Calculated properties

When ScRh3Ga2 [Cmmm] is calculated with DFT (r2SCAN), the interband ε2 (0.5 eV) is 24, the interband ε2 (0.75 eV) is 33, the interband ε2 (1 eV) is 28, the interband ε2 (1.25 eV) is 22, the interband ε2 (1.5 eV) is 22 and the interband ε2 (2 eV) is 17.

We ran DFT (r2SCAN) on Hf4FeZn3 [P4/mmm] and found that its nearest neighbours (Hf–Fe) is 2.75 Å and its nearest neighbours (Hf–Zn) is 2.84 Å.

When Cs4Hg3Cl10 [I4/mmm] is calculated with r2SCAN + SOC, the valence spin splitting is 0.00 meV, the valence spin splitting coefficient α is 0.00 eV Å, the conduction spin splitting is 0.00 meV and the conduction spin splitting coefficient α is 0.00 eV Å.

We ran r2SCAN+rVV10 on Tl9ThTe6 [I4/m] and found that its formation energy is -0.52 eV/atom.